DFT results

Crystal & Symmetry & System & Theory & Remark & Result \\
\hline
4H-SiC & P63mc & S on C's site next to interstitial F, in its lowest form at each charge & r²SCAN & not checked against measurements & ΔV$_{rel}$ (q = +1, E$_{F}$ = E$_{V}$) 17.7 Å^3; relaxation volume for q = +1, E$_{F}$ at the CBM 18.1 Å^3; formation energy shift per percent of tensile biaxial (001) strain, q = +1, at E$_{F}$ = E$_{V}$ -476 meV/%; dE_f/dε for uniaxial stress ∥ [100] (ε > 0 in tension, q = +1, E$_{F}$ = E$_{VBM}$, min. over orientations) -191 meV/%; strain coefficient of the formation energy (tension positive) for uniaxial loading along [100] with free lateral relaxation, most positive over orientations, charge +1, Fermi level at E$_{V}$ -189 meV/% \\
CuAu-I ordered InGaAs2 & P-4m2 & S on As's site, an ordered alloy, in its lowest form at each charge & HSE06 & not checked against measurements & ΔV$_{rel}$ (q = +1, E$_{F}$ = E$_{V}$) -1.7 Å^3; relaxation volume for q = +1, E$_{F}$ at the CBM 14.9 Å^3; formation energy shift per percent of tensile biaxial (001) strain, q = +1, at E$_{F}$ = E$_{V}$ -28 meV/%; formation energy change per unit tensile strain under uniaxial stress along [100] (tetragonal axes), lowest value over orientations, q = +1, E$_{F}$ at the valence band maximum -19 meV/%; max. dE_f/dε over orientations (uniaxial stress ∥ [100], tetragonal cell, tensile ε > 0, q = +1, E$_{F}$ = E$_{VBM}$) -8 meV/% \\